{"formula": "PdMnP", "sg": "P-62m", "case": "magnetic configuration: parallel", "xc": "HSE06", "theoretical band gap [eV]": 0.00}
{"formula": "Si9C7", "sg": "P3m1", "xc": "PET-OMAD-S (machine-learned potential)", "remark": "doubtful: it includes the strain energy of another functional's geometry", "formation energy [eV/atom]": 0.44}
{"formula": "NbSeSH", "sg": "R3m", "case": "-1.5% [11-20] uniaxial strain", "xc": "r2SCAN+D3(BJ)", "hole mass (harmonic mean over directions) [m_e]": 0.791, "energy relative to the unstrained cell [meV/atom]": 2.346, "uniaxial stress, positive in tension [GPa]": -3.217}
{"formula": "WAg2Br6", "sg": "R-3", "case": "under biaxial strain of +0.75% in the (0001) plane", "xc": "rev-vdW-DF2", "reflectance at 589 nm [%]": 13.81, "refractive index at 589 nm": 2.032, "extinction coefficient at 589 nm": 0.488, "refractive index at 193 nm": 2.212, "extinction coefficient at 193 nm": 1.251}
{"formula": "AlIn6As2P5", "sg": "Cm", "xc": "GGA-PBEsol", "volume [Å³/atom]": 25.3}
{"formula": "NiPt2Fe", "sg": "P4/mmm", "case": "sheared by +4.5% between the [110] and [001] axes", "xc": "LDA", "magnetic moment [μB/atom]": 1.11}
{"formula": "Ir5NiCr2", "sg": "I4/mmm", "xc": "PET-OMat-S (machine-learned potential)", "volume [Å³/atom]": 13.6}
{"formula": "Au3Cr", "sg": "Pm-3m", "case": "magnetic configuration: parallel", "xc": "HSE06", "density of states within about 0.4 eV of the Fermi level [states/eV per atom]": 0.224, "spin polarisation near the Fermi level [%]": -16.23, "largest spin moment on one atom [μB]": 4.002}
{"formula": "GaPbNb4C2", "sg": "P-6m2", "xc": "PET-MAD-S 1.6 (machine-learned potential)", "formation energy [eV/atom]": -0.49}
{"formula": "GaTa2C", "sg": "R-3m", "xc": "SevenNet-0 (machine-learned potential)", "formation energy [eV/atom]": -0.55}
{"formula": "Sc4P3S", "sg": "Cmmm", "case": "-0.8% biaxial strain in the (100) plane", "xc": "vdW-DF-C09", "density of states within about 0.2 eV of the Fermi level [states/eV per atom]": 0.209, "energy relative to the unstrained cell [meV/atom]": 1.582, "mean in-plane stress, positive in tension [GPa]": -1.855}
{"formula": "Bi2Ba6K3SbO3", "sg": "C2/m", "xc": "M06-SX", "theoretical smallest direct gap [eV]": 0.700}